Simulation summary

* TiMo7 in P4/mmm: r2SCAN+SOC density of states within about 0.4 eV of the Fermi energy 0.517 states/eV per atom
* Hf2Au2In in P42/mnm, Pb substituting for In, 1 in 8: r2SCAN density of states within about 0.4 eV of the Fermi energy 0.527 states/eV per atom
* hexagonal Co3GeSc2 in P63/mmc, hexagonal: AM05 density of states within about 0.4 eV of the Fermi energy 1.083 states/eV per atom
* Sc10Ga3Sb3 in P-62m, neutral Sb vacancy, 32-atom cell: r2SCAN density of states within about 0.4 eV of the Fermi energy 0.766 states/eV per atom
* tetragonal Ga3GePd4Y2 in P-4m2, tetragonal, neutral vacant palladium site (Va_Pd) (site 3 of 3), 30-atom supercell: HSE06 density of states within about 0.4 eV of the Fermi energy 0.416 states/eV per atom
* Cu7Si in Fm-3m, neutral Cu vacancy (next to 12 Cu), 32-atom cell: HSE06 density of states within about 0.4 eV of the Fermi energy 0.200 states/eV per atom
* monoclinic Se3Ta in P21/m, monoclinic: rVV10 density of states within about 0.4 eV of the Fermi energy 0.196 states/eV per atom
* cubic CoSe2: r2SCAN density of states within about 0.4 eV of the Fermi energy 0.738 states/eV per atom
* orthorhombic Ag2Au6Sn in Immm, orthorhombic: PBEsol density of states within about 0.4 eV of the Fermi energy 0.300 states/eV per atom, mixing energy relative to Ag8Sn and Au8Sn in the I4/mmm structure -35.90 meV per atom
* TiPd12Sn3 in P4/mmm: r2SCAN+D3(BJ)+SOC density of states within about 0.4 eV of the Fermi energy 0.288 states/eV per atom
* D022 Al3Ta in I4/mmm, tetragonal: HSE06 density of states within about 0.4 eV of the Fermi energy 0.121 states/eV per atom
* monoclinic Al8Si18SnSr9 in C2/m, monoclinic, short dopant–dopant distance: SOGGA11 density of states within about 0.4 eV of the Fermi energy 0.221 states/eV per atom
* triclinic AlBIn2Sb4 in P1, triclinic: r2SCAN+SOC density of states within about 0.4 eV of the Fermi energy 0.073 states/eV per atom
* cubic AgIrSc2 in Fm-3m, cubic, neutral vacant silver site (Va_Ag), 32-atom supercell: MGGAC density of states within about 0.4 eV of the Fermi energy 0.575 states/eV per atom
* W4MoC5 in P-6m2: BEEF-vdW density of states within about 0.4 eV of the Fermi energy 0.175 states/eV per atom
* tetragonal GaHg2V in P4/mmm, tetragonal: r2SCAN density of states within about 0.4 eV of the Fermi energy 0.596 states/eV per atom, Hill-averaged shear modulus GH 40.25 GPa, Hill Young's modulus EH 107.6 GPa, single-crystal elastic constant C11 166.5 GPa, single-crystal elastic constant C12 88.31 GPa, single-crystal elastic constant C13 83.62 GPa
* rhombohedral CuF6Pd in R-3, rhombohedral, gold on the copper site (Au_Cu), 1 of 4 replaced: vdW-DF-C09 (remark: doubtful: a missing or small moment may come from starting with too little spin, or none) density of states within about 0.4 eV of the Fermi energy 0.463 states/eV per atom, spin polarization near the Fermi level -43.14 %, total magnetic moment per cell 2.506 Bohr magnetons
* Y8As4P3S in R-3m: r2SCAN density of states within about 0.4 eV of the Fermi energy 0.161 states/eV per atom
* La2Ru2Ir2As3P in C2: r2SCAN+SOC density of states within about 0.4 eV of the Fermi energy 0.485 states/eV per atom
* monoclinic ordered Sn0.6Ge0.4 in Cm, monoclinic, indium on the germanium site (In_Ge) (next to 3 Ge and 1 Sn), 1 of 12 replaced: r2SCAN+SOC density of states within about 0.4 eV of the Fermi energy 0.140 states/eV per atom
* YPdZnGe2 in I-4m2, Sb substituting for Ge, 1 in 10: r2SCAN+D3(BJ) density of states within about 0.4 eV of the Fermi energy 0.206 states/eV per atom
* orthorhombic AgCa6Ga5 in Cmmm, orthorhombic: PBEsol density of states within about 0.4 eV of the Fermi energy 0.503 states/eV per atom, Hill-averaged shear modulus GH 27.18 GPa, Hill Young's modulus EH 67.18 GPa, Poisson's ratio νH in the Hill approximation 0.236, longitudinal sound speed in the polycrystalline material 4.391 km/s, S-wave velocity of the polycrystalline material 2.583 km/s
* La2Rh4Ge3Si in P-4m2, neutral Ge-on-Rh antisite (site 1 of 3), 40-atom cell: rev-vdW-DF2 density of states within about 0.4 eV of the Fermi energy 0.624 states/eV per atom
* hexagonal NSi3Zr5 in P63/mcm, hexagonal, germanium on the silicon site (Ge_Si), 1 of 12 replaced: PBEsol density of states within about 0.4 eV of the Fermi energy 0.441 states/eV per atom